Calculated properties

[r2SCAN50] Al4AsSb3 (Pmm2, #25): calculated band gap = 3.42 eV